Calculations on LaSc2NO2 (P-3m1) with r²SCAN yield a heat of formation of -2.86 eV atom⁻¹.

Calculations on PtNiGa (C2/m) with HSE06 (remark: doubtful: it includes the strain energy of another functional's geometry) yield a heat of formation of -0.58 eV atom⁻¹.

Calculations on CsTaSBr4 (C2) with PBEsol yield a heat of formation of -1.31 eV atom⁻¹.

With HSE06, we obtain for magnesium gold indium germanide (Mg3Au2In2Ge2) (Cm) a heat of formation of -0.21 eV atom⁻¹.

With PBEsol+D3(BJ)+SOC, we obtain for NaBaAgSnSe4 (I-4) a heat of formation of -0.90 eV atom⁻¹.

Calculations on BaSrRu2O6 (P63/mmc) with SevenNet-l3i5 (machine-learned potential) yield a heat of formation of -1.76 eV atom⁻¹.

With PBEsol, we obtain for Be3Zn3Si5GeAs12 (P1) a heat of formation of -0.17 eV atom⁻¹.

With r²SCAN, we obtain for Ta3Ni2 (I4/mmm) a heat of formation of -0.16 eV atom⁻¹.

Calculations on Fe2Co2Ni intermetallic (I4mm) with PBEsol yield a heat of formation of 0.03 eV atom⁻¹.

Calculations on V4AlC2P (P-6m2) with SevenNet-l3i5 (machine-learned potential) yield a heat of formation of -0.63 eV atom⁻¹.

Calculations on scandium cobalt selenide (Sc7Co2Se2) (Imm2) with r²SCAN yield a heat of formation of -0.82 eV atom⁻¹.

Calculations on Ta5Nb3Ru intermetallic (Imm2) with PET-OMat-S (machine-learned potential) yield a heat of formation of -0.12 eV atom⁻¹.

Calculations on a free-standing 2D crystal of VTeI (P2_1/m) (1 ML) with LDA (remark: doubtful: it includes the strain energy of another functional's geometry) yield a heat of formation of -0.43 eV atom⁻¹.

With AM05, we obtain for rubidium palladium hydride (Rb2PdH2) (I4/mmm) a heat of formation of -0.29 eV atom⁻¹.

Calculations on Cd6S5O (R3) with MACE-MPA-0 (machine-learned potential) yield a heat of formation of -0.71 eV atom⁻¹.

With MACE-MPA-0 (machine-learned potential), we obtain for Sr2InSn intermetallic (P2_1/m) a heat of formation of -0.58 eV atom⁻¹.

With BEEF-vdW, we obtain for Ir3RhCo4Al8 intermetallic (P4/mmm) a heat of formation of -0.79 eV atom⁻¹.

Calculations on Rh7Co2 (P-31m) with HSE06 (remark: not the ground state; doubtful: it includes the strain energy of another functional's geometry) yield a heat of formation of -0.08 eV atom⁻¹.

With HSE06, we obtain for Hf3C2N (P-3m1) (remark: doubtful: it includes the strain energy of another functional's geometry) a heat of formation of -1.37 eV atom⁻¹.

With PET-OMAD-S (machine-learned potential), we obtain for SrCu2SiS4 (I-42m) a heat of formation of -0.92 eV atom⁻¹.

With rev-vdW-DF2, we obtain for PtAg5 intermetallic (P4/mmm) (remark: doubtful: it includes the strain energy of another functional's geometry) a heat of formation of 0.01 eV atom⁻¹.

With MACE-MPA-0 (machine-learned potential), we obtain for yttrium nickel germanide (YNiGe2) (Cmcm) a heat of formation of -0.71 eV atom⁻¹.

With LDA, we obtain for Ca2Au3InGa4 intermetallic (P-4m2) (remark: doubtful: it includes the strain energy of another functional's geometry) a heat of formation of -0.55 eV atom⁻¹.

With r²SCAN+D3(BJ)+SOC, we obtain for a free-standing 2D crystal of GeSeTe (C2/m) (1 ML) a heat of formation of -0.02 eV atom⁻¹.

Calculations on tin silicide (SnSi) (P6_3/mmc) with r²SCAN yield a heat of formation of 0.11 eV atom⁻¹.

Calculations on Sc4IrCoNi2 intermetallic (R-3m) with r²SCAN+rVV10 yield a heat of formation of -0.59 eV atom⁻¹.

With PET-OMat-S (machine-learned potential), we obtain for TaPtSe3Te (Cm) (remark: doubtful: it includes the strain energy of another functional's geometry) a heat of formation of -0.47 eV atom⁻¹.

With r²SCAN, we obtain for copper rhenium cobalt silicide (CuRe2Co3Si3) (Amm2) a heat of formation of -0.16 eV atom⁻¹.

Calculations on rubidium zinc phosphide (RbZnP) (P6_3/mmc) with r²SCAN+D4 yield a heat of formation of -0.53 eV atom⁻¹.

Calculations on Fe8Al3 intermetallic (R-3m) with PBEsol yield a heat of formation of -0.21 eV atom⁻¹.

Calculations on HfTaV2Ge2 (Cmcm) with LDA (remark: doubtful: it includes the strain energy of another functional's geometry) yield a heat of formation of -0.54 eV atom⁻¹.

Calculations on Sr2ScBiO6 (P21/c) with HSE06 yield a heat of formation of -2.49 eV atom⁻¹.